Calculated properties

| Compound | Symmetry | Case | Theory | Remark | ⁶³Cu isotropic hyperfine constant [MHz] |
|---|---|---|---|---|---|
| monoclinic hafnium dioxide | No. 14 | Ba at the Hf position complexed with a Cu interstitial defect, charge 0, spin 1/2, about C1 symmetry, nucleus: Cu with 4 O at 1.90 to 1.93 Å and 2 Hf at 2.55 to 2.56 Å, part of the defect and with the most spin | DD-PBE0 on HSE06 geometries | transition-metal guests' couplings missed their lab check; much of the isotropic part may be the PAW potential's error; the orbital term is left out, and may be large | -368 |
| zinc(II) oxide | - | Cu at the Zn position complexed with Si at the Zn position, charge +2, spin 1/2, about C1 symmetry, nucleus: Cu with 3 O at 1.88 to 1.89 Å, part of the defect and with the most spin | r2SCAN on HSE06 geometries | transition-metal guests' couplings missed their lab check; much of the isotropic part may be the PAW potential's error; the orbital term is left out, and may be large | -247 |
| germanium | - | substitutional Cu impurity, at the measured lattice, charge -1, spin 1, about C3v symmetry, nucleus: Cu with 4 Ge at 2.31 to 2.35 Å, part of the defect and with the most spin | r2SCAN on HSE06 geometries | transition-metal guests' couplings missed their lab check; the ground state is unsure; probably depends on the cell's size; sensitive to the k-mesh; much of the isotropic part may be the PAW potential's error; rough, as it's sensitive to the k-mesh; the orbital term is left out, and may be large | -34.6 |